First-principles data

compound; space group; system; method; computed widest gap near the Fermi level [eV]; computed gap between filled and empty levels [eV]
gahnite (Al2O4Zn); -; -; HSE06; 5.680; 5.680
orthorhombic AsGaInP; Pmm2; -1% biaxial strain in the (100) plane, {100} in the parent tetragonal cell; HSE06@PBE; 0.875; 0.875